crystal & space group & method & result \\
\hline
Sr$_{2}$Pt$_{4}$AgIn$_{3}$ intermetallic & P$\bar{4}$m2 & r²SCAN & reflectivity (450 nm) 52 %; reflectivity (550 nm) 59 %; reflectivity (633 nm) 59 %; reflectivity (650 nm) 60 % \\
RhPd2AuIn4 & R-3m & r²SCAN & rhodium 4d density of states at the Fermi energy per eV per rhodium atom 0.89; palladium 4d density of states at the Fermi energy per eV per palladium atom 0.25; gold 5d density of states at the Fermi energy per eV per gold atom 0.064; indium 5s density of states at the Fermi energy per eV per indium atom 0.13; indium 5p density of states at the Fermi energy per eV per indium atom 0.31 \\
SrLaPS & R3m & r2SCAN+rVV10 & number of electrons in occupied 5d states per La atom 1.9; number of electrons in occupied 4f states per La atom 0.2; centroid of the occupied La 4f PDOS (E$_{VBM}$ = 0) -0.94 eV; number of electrons in occupied 3p states per P atom 4.4; centroid of the occupied P 3p PDOS (E$_{VBM}$ = 0) -0.70 eV; number of electrons in occupied 3p states per S atom 5.1 \\
CuNi$_{2}$(PO$_{4}$)$_{2}$ & P$\bar{1}$ & r2SCAN+U & C45 -5.4 GPa; C46 6.6 GPa; C56 -1.4 GPa \\
Co$_{8}$Ni$_{3}$ intermetallic & C2/m & r²SCAN & net magnetization 1.52 μ_B/atom \\
potassium zinc oxide (K$_{2}$ZnO$_{2}$) & Ibam & r²SCAN & number of electrons in occupied 3p states per K atom 6.0; centroid of the occupied K 3p PDOS (E$_{VBM}$ = 0) -13.24 eV; number of electrons in occupied 3d states per Zn atom 10; centroid of the occupied Zn 3d PDOS (E$_{VBM}$ = 0) -4.74 eV; number of electrons in occupied 2p states per O atom 5.4; centroid of the occupied O 2p PDOS (E$_{VBM}$ = 0) -1.43 eV \\
MgPd9Al2 & P4/mmm & r²SCAN & real part of the dielectric constant at a wavelength of 633 nm -4.0; imaginary part of the relative permittivity at 633 nm 28 \\
Ti$_{3}$NiPd$_{2}$ intermetallic & Cmmm & r²SCAN & formation enthalpy -0.46 eV/atom \\